Computed values

TaNi₇ (Fm3̄m) / MACE-MPA-0 (machine-learned potential) / longitudinal acoustic velocity (polycrystalline average): 5.562 km s⁻¹ / v_t (polycrystal): 2.815 km s⁻¹ / Debye temperature (elastic): 413.3 K
FeAlSn (I4mm) / GGA-PBEsol / longitudinal acoustic velocity (polycrystalline average): 5.358 km s⁻¹ / v_t (polycrystal): 2.898 km s⁻¹ / Debye temperature (elastic): 388.5 K
lacunar spinel Ti₄GaS₈ / PET-OMat-S (machine-learned potential) / longitudinal acoustic velocity (polycrystalline average): 5.375 km s⁻¹ / v_t (polycrystal): 2.919 km s⁻¹ / Debye temperature (elastic): 361.2 K
In2AlP2As (Cm) / r²SCAN / longitudinal acoustic velocity (polycrystalline average): 5.231 km s⁻¹ / v_t (polycrystal): 2.907 km s⁻¹ / Debye temperature (elastic): 331.2 K
PaRu2In (Fm-3m) / r²SCAN / longitudinal acoustic velocity (polycrystalline average): 4.340 km s⁻¹ / v_t (polycrystal): 1.733 km s⁻¹ / Debye temperature (elastic): 221.5 K
V5CrFe4 (P4/mmm) / rVV10 (remark: doubtful) / longitudinal acoustic velocity (polycrystalline average): 6.605 km s⁻¹ / v_t (polycrystal): 3.242 km s⁻¹ / Debye temperature (elastic): 472.1 K
NbCo₂Pt (P4/mmm) / GGA-PBEsol / longitudinal acoustic velocity (polycrystalline average): 5.943 km s⁻¹ / v_t (polycrystal): 3.354 km s⁻¹ / Debye temperature (elastic): 474.1 K
Al₄PAs₃ (Amm2) / r²SCAN / longitudinal acoustic velocity (polycrystalline average): 6.477 km s⁻¹ / v_t (polycrystal): 3.716 km s⁻¹ / Debye temperature (elastic): 437.0 K